| Formula | Symmetry | Case | Functional | Remark | Surface energy [J/m²] |
|---|---|---|---|---|---|
| PbSbAsO6 | P312 | (11-20) surface, 7.8 Å film | r2SCAN meta-GGA | doubtful: it includes the strain energy of another functional's geometry | 0.98 |